First-principles data

compound	case	functional	remark	energy gained by binding H, relative to interstitial H 5.7 Å into a-Si₃N₄, for E_F at the Al₀.₂₅Ga₀.₇₅N valence-band edge [eV]
N dangling bond (two Si back-bonds) carrying added H in the interface region of Si₃N₄ on polar Al₀.₂₅Ga₀.₇₅N	2.6 Å from the N-face Al₀.₂₅Ga₀.₇₅N (0001̄) interface (interface 2) into the amorphous Si₃N₄	HSE06	one site in one model; a lower structure may be missing; a form with H as a separate proton is probably lower; not checked against measurements	-2.54